Computed values

| formula | symmetry | theory | volume [Å³ per atom] |
|---|---|---|---|
| AgY2Li3Si4 | P-4m2 | DFT (r2SCAN) | 17.9 |
| LiWN2 | P63/mmc | DFT (r2SCAN) | 9.7 |
| Pt3Zr2LiAs3 | Imm2 | r2SCAN+rVV10 | 18.9 |
| AgNiSr4 | Pmc2_1 | DFT (r2SCAN) | 38.1 |